orthorhombic vanadium boride (V₃B₄) [Immm]
functional: DFT-r2SCAN
E_form: -0.88 eV atom⁻¹
experiment: formation enthalpy = -486.6 kJ/mol (298 K)

tetragonal intermetallic Zr₄AgIn₃ [I4/mmm]
functional: DFT-r2SCAN
E_form: -0.33 eV atom⁻¹

orthorhombic Ni₂IO₆ [Pnnm]
functional: r2SCAN+U
E_form: -0.72 eV atom⁻¹

tetragonal NiTiTeO₆ [P4₂nm]
functional: r2SCAN+U
E_form: -1.94 eV atom⁻¹

rhombohedral SiTe₂ (silicon ditelluride) [R3̄m]
functional: optB86b-vdW
E_form: 0.06 eV atom⁻¹

triclinic intermetallic Cu₂₃Ag₁₇ [P1]
functional: DFT-r2SCAN
E_form: 0.12 eV atom⁻¹

ErNiAl4 [Cmcm]
functional: DFT-r2SCAN
E_form: -0.58 eV atom⁻¹

hexagonal yttrium germanide (Y₂Ge) [P6̄2m]
functional: DFT-PBEsol
E_form: -0.70 eV atom⁻¹